[DFT-PBEsol] chalcopyrite magnesium silicon nitride in I-42d: lowest q = 0 optical phonon frequency ν_opt (minus sign if imaginary) = 289.9 cm-1, relative permittivity εr (electronic contribution, averaged over directions) = 4.522